First-principles data

Task: estimate the PBEsol on HSE06 geometries result for the N-Al pair (N_O–Al_Hf) in monoclinic HfO2 (charge -1, spin 1/2, on the O site with 3 Hf at a mean 2.08 Å, about C1 symmetry, nucleus: Hf with 6 O at 2.04 to 2.27 Å and 1 N at 2.20 Å, 2.2 Å from the atom with the most spin) (remark: this charge is never the stable one; the isotropic part lacks core polarization).
Answer: ¹⁷⁷Hf Fermi contact hyperfine interaction -21.7 MHz and ¹⁷⁷Hf anisotropic hyperfine parameter b (A∥ = a + 2b) -0.58 MHz